Calculated properties

RPA+ on HSE06's orbitals predicts that Ga migration by the vacancy mechanism in GaN (wurtzite, charge -3) (remark: not checked against measurements) has a migration barrier (one hop, over the shortest distance, 3.18 Å) of 2.26 eV.
CCSD(T) embedded in RPA+ gives interstitial gold (Au$_{\mathrm{i}}$) diffusion in magnesia (MgO) (1+ charge state) (remark: this method missed its lab check) a migration barrier (in all three dimensions) of 0.37 eV.
RPA+ on HSE06's orbitals predicts that the oxygen–vacancy pair moving on the fluorine sublattice in orthorhombic yttrium trifluoride (neutral charge state) (remark: this method missed its lab check) has a migration barrier (in all three dimensions) of 0.55 eV.
HSE06 hybrid DFT predicts that calcium vacancy migration in fluorite-type calcium fluoride (2- charge state) (remark: not checked against measurements) has a migration barrier (one hop, over the shortest distance, 3.85 Å) of 2.15 eV.